Simulation summary

* gaseous SiFBrI, name: bromofluoroiodosilyl radical: CCSD(T)//ωB97X-D3(BJ) adiabatic ionization potential 7.68 eV
* the gas-phase ion-pair formation e⁻ + MoO2HCl → MoO2H⁺ (rearranged) + Cl⁻ + e⁻: r²SCAN-D4//ωB97X-D3(BJ) (remark: not checked against measurements) thermochemical threshold E_th(0 K) 9.34 eV
* non-crystalline SiO2 with 4.1 surface OH groups per square nanometer, reaction [C5H9O2]* + MoCl5 → Cl* + [C5H9O2]MoCl4 at a full inhibitor layer of pivalic acid (bound by tBuCOOH + OH* → C5H9O2* + H2O; 2.8 per nm²), less one molecule per cell,, 1.45 nm² periodic slab, gas held at 10 Pa: transition-state theory on r²SCAN+rVV10 (remark: not checked against measurements; a higher saddle may lie on the way; an unconfirmed saddle; one patch of a glass that a learned potential made; the slab has a lower form; with estimated vibrations) log10(r_net / s⁻¹) per site at 250 °C, competing reactions neglected -13.2, log10(r_net / s⁻¹) per site at 400 °C, competing reactions neglected -10.4, log10(r_net / s⁻¹) per site at 550 °C, competing reactions neglected -8.5
* bare Cu(111), reaction [C5H9O2]* + Hf(NMe2)4 → NMe2* + [C5H9O2]Hf(NMe2)3* (Hf(NMe2)4 = tetrakis(dimethylamido)hafnium) at a full inhibitor layer of pivalic acid (bound by tBuCOOH → C5H9O2* + ½ H2; 3.4 per nm²), 1.48 nm² cell, gas at 10 Pa: transition-state theory on rev-vdW-DF2//r²SCAN+rVV10 (remark: not checked against measurements; from a constrained structure, not a true saddle; with estimated vibrations) log k (base 10, k in s⁻¹) for the surface reaction from the adsorbed state at 250 °C -13.7
* gas-phase reaction SiHMe(OEt)2 → SiMe(OEt)2 + H: a collision-limit estimate on PBE0-D3(BJ) (remark: not checked against measurements) upper-bound log10 k(p→∞) at 200 °C, with k in s⁻¹ -24.8, upper-bound log10 k(p→∞) at 300 °C, with k in s⁻¹ -17.6, upper-bound log10 k(p→∞) at 400 °C, with k in s⁻¹ -12.5
* gas-phase reaction PH2(OEt) → PH + EtOH: r²SCAN-D4//PBE0-D3(BJ) (remark: not checked against measurements; the products need a change of spin) single-step barrier height in enthalpy at 298 K 254.2 kJ mol⁻¹
* bare tantalum(110), reaction MoOCl4 → MoOCl3* + Cl*, 1.23 nm² periodic slab, gas held at 10 Pa: transition-state theory on r²SCAN+rVV10 (remark: this method missed its lab check on sticking probabilities; a lower, reacted state exists; an upper limit; no saddle was found) lg of the reactive collision probability at the surface at 250 °C 0.0
* single water molecule incorporated molecularly or as two hydroxyl groups in melt-quenched amorphous InGaZnO4 (270 K/ps), at a site beside a void where it rests at charge 0 as two hydroxyls, with O bonded to Zn at 2.00 Å, Zn at 2.06 Å, Ga at 2.11 Å, and O bonded to Zn at 2.06 Å, In at 2.11 Å: DD-PBE0 (remark: a learned potential made the glass; not checked against measurements, and a related check on crystals missed; one site in one model) E_2OH − E_molecule -0.17 eV
* crystalline InGaZnO4 (R3m) at a substitutional Ta doping level of 3.1×10²¹/cm³ (Ga-site fraction 25%), periodically doped crystal, Ga and Zn segregated by layer, neutral dopants, cell held at the pristine r2SCAN size and shape, no spin-orbit interaction: HSE06 on r²SCAN geometries (remark: not checked against measurements; dopant states pin the Fermi level, so the carrier count is an estimate) magnetic moment per dopant atom 0.31 Bohr magnetons, local magnetic moment of Ta 0.28 Bohr magnetons, mag. moment on the atoms bonded to Ta -0.02 Bohr magnetons
* zinc blende AlN doped with 2.08% B on the cation sites, fully relaxed, single Al47BN48 SQS: HSE06 on r²SCAN+rVV10 geometries (remark: not checked against measurements) ΔE relative to wurtzite 51.3 meV per formula unit
* one Mn atom on free-standing pristine graphene: rev-vdW-DF2 on r²SCAN+rVV10 geometries (remark: the same calculation in r2SCAN+rVV10 missed its lab check; may not be converged) maximum binding energy over all sites, relative to the free atom (positive = bound) 0.20 eV, E_TS − E_free atom for penetration through the sheet 6.88 eV
* a single Ru adatom on one layer of pseudomorphic Pd on Mo(110): transition-state theory on RPBE with r²SCAN+rVV10's prefactor (remark: not checked against measurements; the added element's arrangement is assumed; the prefactor is assumed, and may be tenfold off) k_ex per path, adatom ↔ surface atom (T = 25 °C) 1.9e-05 s⁻¹, k_ex per path, adatom ↔ surface atom (T = 100 °C) 0.054 s⁻¹, k_ex per path, adatom ↔ surface atom (T = 250 °C) 470 s⁻¹, k_ex per path, adatom ↔ surface atom (T = 400 °C) 71000 s⁻¹